First-principles data

MgRuRh6 (space group P4/mmm) | r2SCAN | CIELAB lightness L* 90 | a* coordinate in CIELAB color space 1 | CIE b* 3 | chroma in the CIE L*a*b* colour space 3
MgZrNiIr (space group F-43m) | r2SCAN | CIELAB lightness L* 70 | a* coordinate in CIELAB color space -6 | CIE b* 0.00 | chroma in the CIE L*a*b* colour space 6
BaSr2CaPt (space group P4/mmm) | r2SCAN | CIELAB lightness L* 83 | a* coordinate in CIELAB color space -4 | CIE b* 33 | chroma in the CIE L*a*b* colour space 33
Sr2MgAl (space group P4/mmm) | r2SCAN | CIELAB lightness L* 82 | a* coordinate in CIELAB color space -1 | CIE b* 2 | chroma in the CIE L*a*b* colour space 3
NaPd3O4 (space group Pm-3n) | r2SCAN | CIELAB lightness L* 69 | a* coordinate in CIELAB color space -4 | CIE b* 5 | chroma in the CIE L*a*b* colour space 6
Ca2Au8Sn (space group C2/m) | r2SCAN | CIELAB lightness L* 86 | a* coordinate in CIELAB color space -1 | CIE b* 6 | chroma in the CIE L*a*b* colour space 6
LaPd4In2Sn (space group R-3m) | r2SCAN | CIELAB lightness L* 76 | a* coordinate in CIELAB color space 5 | CIE b* 10 | chroma in the CIE L*a*b* colour space 11
Ni4Rh4Zn (space group I4/mmm) | r2SCAN | CIELAB lightness L* 86 | a* coordinate in CIELAB color space 3 | CIE b* 3 | chroma in the CIE L*a*b* colour space 4
VIr3 (space group Pm-3m) | r2SCAN | CIELAB lightness L* 85 | a* coordinate in CIELAB color space 1 | CIE b* -4 | chroma in the CIE L*a*b* colour space 4
CaFeSi3 (space group I4mm) | r2SCAN | CIELAB lightness L* 77 | a* coordinate in CIELAB color space 2 | CIE b* 5 | chroma in the CIE L*a*b* colour space 5
CaY3Te4 (space group Cmmm) | r2SCAN+rVV10 | CIELAB lightness L* 41 | a* coordinate in CIELAB color space 23 | CIE b* -9 | chroma in the CIE L*a*b* colour space 24
LaAu9In2 (space group R-3m) | r2SCAN | CIELAB lightness L* 81 | a* coordinate in CIELAB color space 2 | CIE b* 0.00 | chroma in the CIE L*a*b* colour space 2
Y2ScZn3 (space group P-3m1) | r2SCAN | CIELAB lightness L* 75 | a* coordinate in CIELAB color space -1 | CIE b* 2 | chroma in the CIE L*a*b* colour space 2
Sc3Cu4Si4 (space group Immm) | r2SCAN | CIELAB lightness L* 76 | a* coordinate in CIELAB color space -1 | CIE b* 2 | chroma in the CIE L*a*b* colour space 2
Ti4MnFe (space group P4/mmm) | r2SCAN | CIELAB lightness L* 79 | a* coordinate in CIELAB color space 0.00 | CIE b* 0.00 | chroma in the CIE L*a*b* colour space 0.00
CaCu2Al2 (space group I4/mmm) | r2SCAN | CIELAB lightness L* 86 | a* coordinate in CIELAB color space -2 | CIE b* 8 | chroma in the CIE L*a*b* colour space 9
MoSi2-type Au2Al | r2SCAN | CIELAB lightness L* 82 | a* coordinate in CIELAB color space 5 | CIE b* 1 | chroma in the CIE L*a*b* colour space 5
Au3Al2 (space group Pnma) | r2SCAN | CIELAB lightness L* 86 | a* coordinate in CIELAB color space 0.00 | CIE b* 1 | chroma in the CIE L*a*b* colour space 1
Ca2PtIn (space group Amm2) | r2SCAN | CIELAB lightness L* 75 | a* coordinate in CIELAB color space -1 | CIE b* -2 | chroma in the CIE L*a*b* colour space 3
Sr3Bi4 (space group Cmcm) | r2SCAN+rVV10 | CIELAB lightness L* 76 | a* coordinate in CIELAB color space 1 | CIE b* 3 | chroma in the CIE L*a*b* colour space 3
Pd3Au3Al2 (space group P-62m) | r2SCAN | CIELAB lightness L* 75 | a* coordinate in CIELAB color space 8 | CIE b* 4 | chroma in the CIE L*a*b* colour space 9
BaSr4Mg5 (space group P4/mmm) | r2SCAN | CIELAB lightness L* 81 | a* coordinate in CIELAB color space -5 | CIE b* 0.00 | chroma in the CIE L*a*b* colour space 5
Mg2Cu5Ga4 (space group Fmmm) | r2SCAN | CIELAB lightness L* 87 | a* coordinate in CIELAB color space 0.00 | CIE b* 5 | chroma in the CIE L*a*b* colour space 5
VW4Si10 (space group I4/mmm) | r2SCAN | CIELAB lightness L* 74 | a* coordinate in CIELAB color space 0.00 | CIE b* -3 | chroma in the CIE L*a*b* colour space 3
LaSc3Fe (space group Pm-3m) | r2SCAN | CIELAB lightness L* 81 | a* coordinate in CIELAB color space -2 | CIE b* 0.00 | chroma in the CIE L*a*b* colour space 2
Ca2AgAu (space group P2_1/m) | r2SCAN | CIELAB lightness L* 81 | a* coordinate in CIELAB color space 1 | CIE b* 1 | chroma in the CIE L*a*b* colour space 2
CaLa3S4 (space group Cmmm) | r2SCAN | CIELAB lightness L* 50 | a* coordinate in CIELAB color space 8 | CIE b* 6 | chroma in the CIE L*a*b* colour space 10
Ba5Ge2Si (space group I4/mcm) | r2SCAN | CIELAB lightness L* 73 | a* coordinate in CIELAB color space -4 | CIE b* 9 | chroma in the CIE L*a*b* colour space 10
SrAu6In4 (space group P-6) | r2SCAN | CIELAB lightness L* 86 | a* coordinate in CIELAB color space 2 | CIE b* 6 | chroma in the CIE L*a*b* colour space 6
BaNiCuSi (space group P-3m1) | r2SCAN | CIELAB lightness L* 77 | a* coordinate in CIELAB color space 1 | CIE b* 12 | chroma in the CIE L*a*b* colour space 12
AuNb2Te4 (space group C2/m) | r2SCAN+rVV10 | CIELAB lightness L* 72 | a* coordinate in CIELAB color space 1 | CIE b* -4 | chroma in the CIE L*a*b* colour space 4
MgPd5Ga2 (space group I4/mmm) | r2SCAN | CIELAB lightness L* 85 | a* coordinate in CIELAB color space -3 | CIE b* 6 | chroma in the CIE L*a*b* colour space 6